With r2SCAN with HSE06's shift, we obtain for amorphous La0.53Al0.31Ti0.16O1.58 (remark: a learned potential made the glass) a calculated band gap energy by the Tauc method of 4.842 eV and a n at 633 nm of 1.976.
Calculations on amorphous Ta0.69Lu0.31O2.19 with r2SCAN with HSE06's shift (remark: a learned potential made the glass) yield a calculated band gap energy by the Tauc method of 4.780 eV and a n at 633 nm of 2.027.
With r2SCAN with HSE06's shift, we obtain for amorphous Ti53Hf27Mg20 oxide (remark: a learned potential made the glass) a calculated band gap energy by the Tauc method of 4.237 eV and a n at 633 nm of 2.181.
Calculations on amorphous Si84Ca16 oxide with r2SCAN with HSE06's shift (remark: a learned potential made the glass) yield a calculated band gap energy by the Tauc method of 6.869 eV and a n at 633 nm of 1.507.
Calculations on amorphous Al48Y37Hf15 oxide with r2SCAN with HSE06's shift (remark: a learned potential made the glass) yield a calculated band gap energy by the Tauc method of 5.816 eV and a n at 633 nm of 1.873.
With r2SCAN with HSE06's shift, we obtain for amorphous aluminum zirconium oxynitride (Zr/(Al+Zr) = 0.28, N/(N+O) = 0.11) (remark: a learned potential made the glass) a calculated band gap energy by the Tauc method of 4.612 eV and a n at 633 nm of 1.912.
Calculations on amorphous Zr0.47Hf0.29Y0.19Ti0.05O1.91 with r2SCAN with HSE06's shift (remark: a learned potential made the glass) yield a calculated band gap energy by the Tauc method of 4.848 eV and a n at 633 nm of 2.144.
Calculations on amorphous Al47P28Si25 oxide with r2SCAN with HSE06's shift (remark: a learned potential made the glass) yield a calculated band gap energy by the Tauc method of 6.900 eV and a n at 633 nm of 1.508.
With r2SCAN with HSE06's shift, we obtain for amorphous Hf0.59La0.36Mg0.05O1.77 (remark: a learned potential made the glass) a calculated band gap energy by the Tauc method of 5.512 eV and a n at 633 nm of 2.052.
Calculations on amorphous Te0.79Ge0.11Sb0.1 with r2SCAN with HSE06's shift (remark: a learned potential made the glass; this method failed a lab check: Tauc gap, between like materials) yield a calculated band gap energy by the Tauc method of 0.470 eV.
With r2SCAN with HSE06's shift, we obtain for amorphous Hf0.6Ti0.4O2 (remark: a learned potential made the glass) a calculated band gap energy by the Tauc method of 4.300 eV and a n at 633 nm of 2.201.
Calculations on amorphous Hf0.37La0.37Ti0.26O1.81 with r2SCAN with HSE06's shift (remark: a learned potential made the glass) yield a calculated band gap energy by the Tauc method of 4.576 eV and a n at 633 nm of 2.115.
With r2SCAN with HSE06's shift, we obtain for amorphous Sn0.54Ga0.37Si0.09O1.81 (remark: a learned potential made the glass) a calculated band gap energy by the Tauc method of 2.673 eV and a n at 633 nm of 1.970.
With r2SCAN with HSE06's shift, we obtain for amorphous Ge50Sb5Se27Te18 (remark: a learned potential made the glass; this method failed a lab check: Tauc gap, between like materials) a calculated band gap energy by the Tauc method of 0.564 eV.
Calculations on amorphous Sb44Ge21Se24Te11 with r2SCAN with HSE06's shift (remark: a learned potential made the glass; this method failed a lab check: Tauc gap, between like materials) yield a calculated band gap energy by the Tauc method of 0.386 eV.
Calculations on amorphous Al85Si10Ta5 oxide with r2SCAN with HSE06's shift (remark: a learned potential made the glass) yield a calculated band gap energy by the Tauc method of 5.014 eV and a n at 633 nm of 1.684.